Computed values

MoSi2 (I4/mmm, no. 139), migration of the phosphorus interstitial, via a kick-out step in which P replaces a lattice Si atom | RPBE on rescaled r²SCAN geometries (remark: not checked against measurements) | activation energy for migration along [001] neglecting zero-point energy: 1.25 eV | activation energy for migration parallel to [001] including r2SCAN zero-point energy: 1.23 eV
Ta5N6 (P63/mcm), H migration by the interstitial mechanism | RPBE on rescaled r²SCAN geometries (remark: not checked against measurements; the real crystal is probably full of vacancies, unlike this ideal one) | activation energy for migration along [001] neglecting zero-point energy: 1.52 eV | activation energy for migration parallel to [001] including r2SCAN zero-point energy: 1.35 eV
Mo2C (Pbcn, no. 60), migration of the sulfur interstitial, in its equilibrium configuration S kicks out a host C atom and occupies its site | r²SCAN (remark: not checked against measurements; the lowest interstitial has a host atom off its site, which may take a high barrier to reach; in the undisturbed crystal it would dissolve less, bind to vacancies more strongly and perhaps move faster; reaching this path from the most stable site may cost more) | activation energy for migration along [001] neglecting zero-point energy: 1.19 eV | [001] migration barrier ΔE_mig including zero-point vibrational energy (ZPVE): 1.17 eV
Pd2Si (P-62m, no. 189), migration of the carbon interstitial | PBEsol on rescaled r²SCAN geometries (remark: not checked against measurements; one hop wasn't confirmed by a DFT saddle, so a barrier may be higher) | activation energy for migration along [001] neglecting zero-point energy: 1.32 eV | activation energy for migration parallel to [001] including r2SCAN zero-point energy: 1.31 eV